{"compound": "ordered In0.8Ga0.2As", "space_group": "I-4", "method": "mBEEF", "energy of formation [eV/atom]": -0.35}
{"compound": "InGa5As6", "space_group": "P31m", "method": "MS2", "remark": "doubtful: it includes the strain energy of another functional's geometry", "energy of formation [eV/atom]": -0.31}
{"compound": "HfMoGe4", "space_group": "C2/m", "method": "hybrid DFT (HSE06)", "energy of formation [eV/atom]": -0.23}
{"compound": "Hf2Ti2N4SO", "space_group": "Amm2", "method": "SCAN+rVV10", "energy of formation [eV/atom]": -1.98}
{"compound": "Hf2ZrTe5Se", "space_group": "Cm", "method": "DFT (LDA)", "remark": "doubtful: it includes the strain energy of another functional's geometry", "energy of formation [eV/atom]": -0.90}
{"compound": "RbZn4P2As", "space_group": "P4/mmm", "method": "AM05", "energy of formation [eV/atom]": -0.25}
{"compound": "Mn2Al2SiGe", "space_group": "Imma", "method": "SevenNet-l3i5 (machine-learned potential)", "energy of formation [eV/atom]": -0.29}
{"compound": "ScLiO2", "space_group": "R-3m", "method": "DFT (LDA)", "remark": "doubtful: it includes the strain energy of another functional's geometry", "energy of formation [eV/atom]": -3.24}
{"compound": "Mg6AgSn", "space_group": "P4/mmm", "method": "DFT (r2SCAN)", "energy of formation [eV/atom]": -0.10}
{"compound": "Pb3Si", "space_group": "Pmma", "method": "BLYP", "energy of formation [eV/atom]": 0.25}
{"compound": "ordered ScW0.5Mo0.5", "space_group": "P4mm", "method": "DFT-PBEsol", "energy of formation [eV/atom]": 0.05}
{"compound": "CsLuScF7", "space_group": "Amm2", "method": "DFT (LDA)", "remark": "doubtful: it includes the strain energy of another functional's geometry", "energy of formation [eV/atom]": -4.01}
{"compound": "Sr2MnZnO2Se2", "space_group": "Cm", "method": "hybrid DFT (HSE06)", "energy of formation [eV/atom]": -1.97}
{"compound": "PbZn3S2Te2", "space_group": "R3m", "method": "PET-OMat-S (machine-learned potential)", "energy of formation [eV/atom]": -0.48}
{"compound": "Nb2TaMo3", "space_group": "P4mm", "method": "DFT-PBEsol", "energy of formation [eV/atom]": -0.12}
{"compound": "Mg2SiSe4", "space_group": "Fd-3m", "method": "DFT (r2SCAN)", "energy of formation [eV/atom]": -0.94}